| crystal | symmetry | method | remark | result | observed |
|---|---|---|---|---|---|
| BiTeI | P3m1 | GGA-PBEsol | - | highest phonon at Γ with LO-TO splitting 152 cm⁻¹ | - |
| rutile MnF₂ | #136 | HSE06 | - | highest phonon at Γ with LO-TO splitting 484 cm⁻¹ | - |
| tetragonal Fe₂SrAs₂ | #139 | vdW-DF-cx | the same as without the splitting, since it is a metal in vdW-DF-cx | highest phonon at Γ with LO-TO splitting 302 cm⁻¹ | - |
| rock-salt CrN | Fm-3m | PBEsol+U, on the crystal relaxed again in that, with a U of 2.8 eV on Cr | - | highest phonon at Γ with LO-TO splitting 634 cm⁻¹; LO phonon at Γ 634 cm⁻¹ | - |
| zero-dimensional perovskite PbCs₄Br₆ | - | PBE+D3 | - | highest phonon at Γ with LO-TO splitting 126 cm⁻¹ | - |
| rock-salt LiBr | Fm-3m | r2SCAN+D3 | - | highest phonon at Γ with LO-TO splitting 345 cm⁻¹; LO phonon at Γ 345 cm⁻¹ | zone-centre LO phonon 325 cm⁻¹ (NaCl type, infrared reflectivity oscillator fit) |
| 1T-PtS₂ | - | HSE06+D3 | - | highest phonon at Γ with LO-TO splitting 360 cm⁻¹ | - |
| cubic CdO | #225 | revPBE+D3 | the same as without the splitting, since it is a metal in revPBE+D3 | highest phonon at Γ with LO-TO splitting 254 cm⁻¹ | zone-centre LO phonon 65.5 meV |
| ZnTe | F-43m | GGA-PBEsol | - | highest phonon at Γ with LO-TO splitting 204 cm⁻¹; LO phonon at Γ 204 cm⁻¹ | zone-centre LO phonon 206 cm⁻¹ (ZnS structure, infrared reflectivity oscillator fit) |
| wurtzite CdSe | - | r2SCAN0 | - | highest phonon at Γ with LO-TO splitting 211 cm⁻¹ | zone-centre LO phonon 210 cm⁻¹ |
| CuCrO2 | R-3m | HSE06 | - | highest phonon at Γ with LO-TO splitting 777 cm⁻¹ | - |
| B1 NbC | - | r2SCAN+D4 | the same as without the splitting, since it is a metal in r²SCAN+D4 | highest phonon at Γ with LO-TO splitting 516 cm⁻¹ | - |
| zircon-type ScPO4 | I41/amd | HSE06 | - | highest phonon at Γ with LO-TO splitting 1223 cm⁻¹ | - |
| tetragonal Mn₂ZnO₄ | #141 | revPBE | - | highest phonon at Γ with LO-TO splitting 658 cm⁻¹ | - |
| spinel Ti₂LiO₄ | - | rev-vdW-DF2 | the same as without the splitting, since it is a metal in rev-vdW-DF2 | highest phonon at Γ with LO-TO splitting 625 cm⁻¹ | - |
| Si-I | - | revPBE+D3 | D3 may have made this false | highest phonon at Γ with LO-TO splitting 527 cm⁻¹ | zone-centre LO phonon 63.8 meV, or 515 cm⁻¹ |
| brucite Mg(OH)2 | P-3m1 | revPBE | - | highest phonon at Γ with LO-TO splitting 3795 cm⁻¹ | - |
| rock-salt EuSe | - | GGA-PBE | the same as without the splitting, since it is a metal in PBE | highest phonon at Γ with LO-TO splitting 133 cm⁻¹ | zone-centre LO phonon 189 cm⁻¹ (cubic, 2 K, IR measurement) |
| AlTa₄C₃ MAX phase | - | r²SCAN | the same as without the splitting, since it is a metal in r²SCAN | highest phonon at Γ with LO-TO splitting 680 cm⁻¹ | - |
| delafossite GaCuO₂ | - | revPBE+D3 | - | highest phonon at Γ with LO-TO splitting 731 cm⁻¹ | - |
| tetragonal WBaO₄ | - | HSEsol | - | highest phonon at Γ with LO-TO splitting 969 cm⁻¹ | - |
| fluorite-type SrCl₂ | #225 | r²SCAN | - | highest phonon at Γ with LO-TO splitting 227 cm⁻¹; LO phonon at Γ 227 cm⁻¹ | zone-centre LO phonon 228 cm⁻¹ (fluorite, single crystal, infrared) |
| orthorhombic PdSe2 | Pbca | rVV10 | the same as without the splitting, since it is a metal in rVV10 | highest phonon at Γ with LO-TO splitting 235 cm⁻¹ | - |
| zinc-blende CuBr | - | GGA-PBEsol | - | highest phonon at Γ with LO-TO splitting 165 cm⁻¹; LO phonon at Γ 165 cm⁻¹ | zone-centre LO phonon 165 cm⁻¹ (zincblende) |